Simulation summary

We ran r2SCAN on CsBrF4 (caesium tetrafluorobromate) (space group Immm) and found that its highest phonon frequency is 567 cm-1, its highest longitudinal phonon frequency at gamma is 567 cm-1, its mean phonon frequency is 200 cm-1, its Debye temperature of the mean phonon frequency is 384 K, its widest phonon gap is 87 cm-1 and its zero point energy is 37.2 meV/atom.
When As2CuO8Zn2 (space group P-1) is calculated with r2SCAN, the highest phonon frequency is 915 cm-1, the highest longitudinal phonon frequency at gamma is 905 cm-1, the mean phonon frequency is 384 cm-1, the Debye temperature of the mean phonon frequency is 737 K, the widest phonon gap is 174 cm-1 and the zero point energy is 71.5 meV/atom.
When Au3Sb4Y3 (space group I-43d) is calculated with r2SCAN, the highest phonon frequency is 174 cm-1, the mean phonon frequency is 110 cm-1, the Debye temperature of the mean phonon frequency is 211 K, the widest phonon gap is 14 cm-1, the zero point energy is 20.5 meV/atom and the isochoric specific heat at 298 K is 0.181 J/(g K).
We ran r2SCAN on CaB2C6 (space group Fmm2) and found that its highest phonon frequency is 1461 cm-1, its highest longitudinal phonon frequency at gamma is 1461 cm-1, its mean phonon frequency is 764 cm-1, its Debye temperature of the mean phonon frequency is 1466 K, its widest phonon gap is 0 cm-1 and its zero point energy is 142.1 meV/atom.